With r2SCAN meta-GGA, we obtain for a B20 ruthenium monosilicide(110) slab a γ_surf of 2.4 J m-2.

Calculations on Ba3Mo2O6N2 (R-3m, no. 166) with HSE06 hybrid DFT yield a theoretical band-gap energy of 4.3 eV.